According to HSE06 (relaxed in HSE06), O interstitial in amorphous In-Ga-O (In:Ga = 1:5) (at a site where it relaxes in charge state 0 to a peroxide ion, with O–Ga bonds of 1.97 and 2.01 Å on one O and 1.92 and 2.02 Å on the other) (remark: a learned potential made the glass; not checked against measurements, and a related check on crystals missed; one site in one model) has an effective correlation energy U of -1.36 eV.